According to r2SCANh, LiMnAs (space group No. 129) has a net spin moment of 0.0 Bohr magnetons per atom.

At the r2SCAN meta-GGA level, LaAl₃C₃ (space group No. 194) shows a net spin moment of 0.0 Bohr magnetons per atom.

According to r2SCAN meta-GGA, ScIr₂ (space group No. 194) has a net spin moment of 0.0 Bohr magnetons per atom.

At the r2SCAN meta-GGA level, SrAuGaSe₃ (space group No. 103) shows a net spin moment of 0.0 Bohr magnetons per atom.